Calculated properties

GGA-PBEsol run on ordered Mg0.5Hg0.5In2S4 (space group F-43m), +3% equibiaxial strain in (110) finished: average volume per atom = 23.4 Å³ per atom
GGA-PBE run on Sn2Si4CGe5 (space group P1) (remark: doubtful: it relaxed to a cell whose proportions differ from the given one's by over 8%) finished: average volume per atom = 22.0 Å³ per atom
GGA-PBEsol run on ordered Mg0.75Zn0.25O (space group P3m1), -1.5% equibiaxial strain in (11-20) finished: average volume per atom = 11.7 Å³ per atom
LDA run on KCaWNbO6 (space group F-43m) finished: average volume per atom = 12.1 Å³ per atom